Simulation summary

Q: What does r2SCAN+SOC give for the (110) surface plane of AuAgCu₂ in Pmmm (4.4 Å film)?
A: The calculated band gap is 0.00 eV.